Computed values

Mg3 N6 Ti1 Zr2 [C2/m] by optB88-vdW => hole mass (harmonic mean over directions) 0.473 m_e, energy of mixing from MgTiN2 and MgZrN2 in the R-3m structure 20.43 meV/atom
Al2CO [I-42d] by mBEEF => hole mass (harmonic mean over directions) 1.349 m_e
Al1 In1 O4 Zn1 [Imma] by DFT (r2SCAN) (remark: doubtful) => hole mass (harmonic mean over directions) 1.550 m_e
K2 Li2 S1 Se1 [P4mm] by BLYP (remark: doubtful) => hole mass (harmonic mean over directions) 1.191 m_e
Pb3 Te5 Zn2 [I-4m2] by MGGAC => hole mass (harmonic mean over directions) 0.505 m_e
RbK3AuICl2 [Pm] by SOGGA => hole mass (harmonic mean over directions) 1.583 m_e
Cd1 Hg1 Mg1 S3 [P-4m2] by DFT (r2SCAN) => hole mass (harmonic mean over directions) 0.469 m_e
Ag2 Cl3 Na1 [Immm] by DFT (LDA) (remark: doubtful) => hole mass (harmonic mean over directions) 1.056 m_e
In2 K1 Se4 Ta1 [I-42m] by N12 => hole mass (harmonic mean over directions) 0.503 m_e, shear modulus (Hill average) 8.06 GPa, Young's modulus (Hill average) 21.02 GPa, elastic constant C11 50.20 GPa, elastic constant C12 7.52 GPa, elastic constant C13 7.06 GPa
Mg1 Pb1 Se2 [P-3m1] by DFT-PBEsol => hole mass (harmonic mean over directions) 0.240 m_e, shear modulus (Hill average) 29.49 GPa, Young's modulus (Hill average) 75.66 GPa, elastic constant C11 89.33 GPa, elastic constant C12 38.23 GPa
Ba2OsBiO6 [R-3] by HISS (remark: not the ground state; doubtful) => hole mass (harmonic mean over directions) 0.291 m_e
Hf2 S2 Se4 Sn1 [P3m1] by r2SCAN+D3(BJ) => hole mass (harmonic mean over directions) 0.293 m_e
Ag2 Cs1 K1 S4 Zr1 [P2] by DFT (r2SCAN) (remark: doubtful) => hole mass (harmonic mean over directions) 0.829 m_e
Ca2 Cd1 O3 [Immm] by DFT (r2SCAN) => hole mass (harmonic mean over directions) 1.594 m_e
Br1 K1 O2 Se1 [P2₁/m] by MGGAC (remark: doubtful) => hole mass (harmonic mean over directions) 0.633 m_e
Mg1 S1 Se2 Zn2 [Cmc2₁] by vdW-DF2 => hole mass (harmonic mean over directions) 0.414 m_e